Calculated properties

cadmium mercury telluride CdHg3Te4 (R3m), In_Hg defect (site 2 of 3), 1 out of 12 by SevenNet-l3i5+D3(BJ) (machine-learned potential) → energy of substitution -0.28 eV
La2Ni4GeP3 (Cmm2), Sb substituting for P (site 3 of 3), 1 in 9 by r²SCAN → energy of substitution 0.85 eV